Computed values

We ran GGA-PBEsol on the Ni-Ag compound NiAg3 (Cmmm, orthorhombic) and found that its calculated band gap E_g is 0.00 eV.
We ran r²SCAN on the Sr-Pd-Zn compound Sr2Pd2Zn (C2/c, monoclinic) and found that its electronic density of states near the Fermi level (within about 0.2 eV) is 0.423 states/eV per atom.
We ran r²SCAN on the Ag-Au-In-Sn compound Ag3Au2InSn2 (Pm, monoclinic) (ε_[001] = -1.6%, uniaxial) and found that its electronic density of states near the Fermi level (within about 0.2 eV) is 0.300 states/eV per atom, its strain energy is 0.211 meV atom⁻¹ and its uniaxial stress (tension positive) is -0.266 GPa.
When Ag3AuCl4 (silver gold chloride) (I4/mmm, tetragonal) is calculated with GGA-PBE, the heat of formation is -0.28 eV/atom.
We ran GGA-PBE on a sheet of NbSn2SSe5 (remark: doubtful) and found that its workfunction is 5.34 eV.
We ran r²SCAN on SnO (tin oxide) (Pmn2_1, orthorhombic) (remark: doubtful: it includes the strain energy of another functional's geometry) and found that its heat of formation is -1.30 eV/atom. In the lab, SnO (P4/nmm) shows a formation enthalpy of -69.1 kcal/mol, or -1.5 eV/atom (298 K).
We ran r²SCAN on HgMgAg2As2S6 (P1, triclinic) (+1.5% axial strain along [100] at fixed cross-section) and found that its electron effective mass m* is 0.52 m0.
When TaWAl10 (P312) is calculated with LDA, the calculated band gap E_g is 0.00 eV.
When HfZrTi2O8 (hafnium zirconium titanium oxide) (C222, orthorhombic) (+4.5% (001) biaxial strain, out-of-plane dimension fixed) is calculated with GGA-PBE, the strain energy is 55.27 meV atom⁻¹ and the average in-plane normal stress (+ tensile, − compressive) is 14.22 GPa.
When B4C3 (R-3m, rhombohedral) is calculated with PET-MAD-S 1.6 (machine-learned potential), the mean atomic volume is 6.5 Å³ per atom.
We ran GGA-PBEsol on L12 Fe3Pt (Pm-3m) and found that its electronic density of states near the Fermi level (within about 0.2 eV) is 1.123 states/eV per atom, its Fermi-surface average of v_F is 2.907 10⁵ m/s, its spin polarisation of the electronic states near the Fermi level is -58.55 % and its highest spin magnetic moment among all atomic sites is 2.736 Bohr magnetons. Measurements on it find an ordered moment of 2.7 μB (ordered fcc, for Fe).
We ran LDA on Au2P3 (gold phosphide) (C2/m, monoclinic) (+1.6% axial strain along [010] at fixed cross-section) and found that its calculated band gap E_g is 0.00 eV.